Calculated properties

[DFT (r2SCAN)] BaLa2InN (P4/mmm) (remark: doubtful): ωp ∥ c = 2.369 eV, ρλ perpendicular to the c-axis = 30.55 10⁻¹⁶ Ω m²